Simulation summary

* glassy InGaZnO4, Zn atom (bonded to 4 O; 3.65 Å from the defect) at an O vacancy (charge 0; the missing O was bonded to 1 Ga and 2 Zn; nearest metals Zn at 1.6 Å, Ga at 1.7 Å, Zn at 1.8 Å, Zn at 2.7 Å and Zn at 3.3 Å): LAK on r²SCAN geometries (remark: such values missed their lab check; a learned potential made the glass) C_Q(⁶⁷Zn) -21.2 MHz